First-principles data

formula, system, theory, remark, energy relative to the polar orthorhombic Pca2_1 phase [meV per formula unit]
"HfO2 + 3.12 at.% Ba + 3.12 at.% W (cation basis), orthorhombic Pbca, antipolar", "stress-free, Hf30BaWO64 SQS supercell, one configuration", DFT-r2SCAN, not checked against measurements, -17.5
P42/nmc tetragonal Hf0.75Zr0.25O2 containing 3.12% silicon on the metal sites, "stress-free, Hf23Zr8SiO64 SQS supercell, one configuration", r2SCAN+rVV10, "this method missed its lab check; the tetragonal cell is distorted, and is tetragonal only on average", 11.2
"antipolar Pbca HfO2:La (La on 12.5% of cation sites, compensating O vacancies on 3.12% of O sites), adjacent cation planes normal to b of the polar phase filled with dopant in turn", "no external stress, supercell composition Hf28La4O62", DFT-PBEsol, not checked against measurements, -10.6
Tm-doped monoclinic HfO2 (P21/c) with Tm on 12.5% of cation sites and charge-compensating vacancies on 3.12% of O sites, "stress-free, Hf28Tm4O62 SQS supercell, one configuration", r2SCAN+rVV10, not checked against measurements, -21.4
"monoclinic HfO2:S (P21/c, S on 6.25% of anion sites)", "no external stress, supercell composition Hf32O60S4", DFT-r2SCAN, not checked against measurements, -76.9
lanthanum and hydrogen co-doped monoclinic Hf0.5Zr0.5O2 (P21/c) with cation-site and anion-site dopant fractions of 6.25% and 3.12% respectively, "stress-free, Hf15Zr15La2O62H2 SQS supercell, one configuration", r2SCAN+rVV10, not checked against measurements, -11.4
scandium and hydrogen co-doped monoclinic ZrO2 (P21/c) with cation-site and anion-site dopant fractions of 3.12% and 1.56% respectively, "stress-free, Zr31ScO63H SQS supercell, one configuration", r2SCAN+rVV10, not checked against measurements, -36.2
"antipolar orthorhombic HfO2 (space group Pbca) with substitutional strontium at 3.12% of cation sites, charge-compensating vacancies at 1.56% of O sites and uncompensated vacancies at another 1.56% of O sites", "stress-free, Hf31SrO62 SQS supercell, one configuration", HSE06 on r2SCAN+rVV10 geometries, not checked against measurements, -14.1
antipolar orthorhombic (Pbca) ZrO2 with Sc on 3.12% of the cation sites and V on 3.12% of the cation sites, "stress-free, one quasi-random Zr30ScVO64 cell", r2SCAN+rVV10, not checked against measurements, -4.8
monoclinic (P21/c) ZrO2 with Eu on 12.5% of the cation sites and compensating vacancies on 3.12% of the O sites, "stress-free, one quasi-random Zr28Eu4O62 cell", r2SCAN+rVV10, not checked against measurements; a more distorted form of the stress-free polar phase is lower, -23.5
"HfO2 + 3.12 at.% Ca + 3.12 at.% Mo (cation basis), orthorhombic Pbca, antipolar", "stress-free, Hf30CaMoO64 SQS supercell, one configuration", DFT (LDA), not checked against measurements, -19.7
"clustered-dopant tetragonal (P42/nmc) ZrO2 with Al on 12.5% of cation sites and compensating vacancies on 3.12% of O sites, the dopants sitting on neighbouring sites", "no external stress, supercell composition Zr28Al4O62", DFT-PBEsol, the same calculation in r2SCAN+rVV10 missed its lab check, -12.5
"HfO2 + 3.12 at.% Mg + 6.25 at.% Nb (cation basis), orthorhombic Pbca, antipolar", "stress-free, Hf29Nb2MgO64 SQS supercell, one configuration", DFT-r2SCAN, not checked against measurements, -14.5
scandium and hydrogen co-doped monoclinic Hf0.5Zr0.5O2 (P21/c) with cation-site and anion-site dopant fractions of 6.25% and 3.12% respectively, "stress-free, Hf15Zr15Sc2O62H2 SQS supercell, one configuration", DFT (LDA), not checked against measurements, -48.2
aluminum and chlorine co-doped monoclinic ZrO2 (P21/c) with cation-site and anion-site dopant fractions of 6.25% and 3.12% respectively, "stress-free, Zr30Al2O62Cl2 SQS supercell, one configuration", DFT-PBEsol, not checked against measurements, -45.7
"HfO2 + 9.38 at.% Al + 9.38 at.% V (cation basis), orthorhombic Pbca, antipolar", "stress-free, Hf26Al3V3O64 SQS supercell, one configuration", r2SCAN+rVV10, not checked against measurements, 33.4